Calculated properties

| formula | system | theory | remark | electron-impact ionization rate constant (Maxwellian EEDF, Te = 2 eV) [m³/s] | electron-impact ionization rate constant (Maxwellian EEDF, Te = 3 eV) [m³/s] | electron-impact ionization rate constant (Maxwellian EEDF, Te = 5 eV) [m³/s] | electron-impact ionization rate constant (Maxwellian EEDF, Te = 10 eV) [m³/s] |
|---|---|---|---|---|---|---|---|
| gaseous Ru(CO)4(OH2) | name: aquatetracarbonylruthenium | binary-encounter-Bethe (BEB) theory on Hartree-Fock orbitals with an ωB97M-V threshold | not checked against measurements; Hartree-Fock's electronic state may differ from DFT's | 6.3e-16 | 3.8e-15 | 2.1e-14 | 1e-13 |